Q: What does r2SCAN give for ZnBe₄S₅ (Cm)?
A: The volume per atom is 15.4 Å³ per atom.